First-principles data

AlCl adsorbed on Mo(110), 1.12 nm² cell by rev-vdW-DF2 (remark: not checked against measurements; at best metastable in rev-vdW-DF2; lies above a mixture of thinner and denser layers in rev-vdW-DF2) → mean adsorption energy per adsorbate (negative if bound) (5.3 per nm²) -2.93 eV
Nd-doped monoclinic Hf₀.₅Zr₀.₅O₂ (P21/c) with Nd on 12.5% of cation sites and charge-compensating vacancies on 3.12% of O sites, stress-free, one quasi-random Hf14Zr14Nd4O62 cell by DFT-HSE06 (remark: not checked against measurements; 4f levels left out) → theoretical band gap (counting any defect levels) 5.25 eV
(101) face of alpha-cristobalite SiO₂ carrying 4.9 hydroxyls per square nanometre as single silanols, C atom (bonded to 2 H, C and In; one of 3 alike) of intact adsorbed InEt3, coverage 0.61 per nm² by r2SCAN+rVV10 → bond length C-H 1.09 Å, bond length C-C 1.53 Å, bond length C-In 2.19 Å, height above the adsorbate-free surface's top heavy atom 2.9 Å
Zr(NMe2)4 adsorbed on Ru(0001), with a quarter layer of O in hcp hollows (2×2), coverage 0.99 per nm², intact by rev-vdW-DF2 (remark: not checked against measurements) → adsorption energy (negative if bound) -2.78 eV